Crystal & Case & Theory & Remark & Ti–C interatomic distance (4 closest C neighbours) [Å] & Radial force constant k$_r$ between Ti and each of its 4 nearest C neighbours [eV/Å²] \\
\hline
diamond (C) & $\mathrm{Ti_{C}}$ defect, charge state -1, 1 unpaired electron & r²SCAN & rough, as its electronic state depends on the k-points & 1.85 & 28.5 \\